Compound & System & Functional & Remark & Electron affinity χ of the negatively poled surface, referenced to the bulk conduction band minimum [eV] \\
\hline
a free-standing (011) film of 8 cation layers cut from polar orthorhombic (Pca21) ZrO2 & polar axis c, with 3 HCl taken up on each face per 38 Å² cell & r2SCAN+rVV10 & not checked against measurements; it may have no barrier to the lower form; sensitive to the arrangement of H; only metastable; the k-mesh can miss a band edge & 4.09 \\
freestanding (111)-oriented Hf$_{0.5}$Zr$_{0.5}$O$_2$ thin film 5 cation layers thick, cut from the ferroelectric orthorhombic Pca2_1 phase & [001] polar axis, Hf and Zr on alternating atomic planes, coverage per 45 Å² of 2 OH⁻ (positive face) and 2 H⁺ (negative face) & r2SCAN+rVV10 & not checked against measurements; sensitive to the arrangement of H; the k-mesh can miss a band edge & 1.09 \\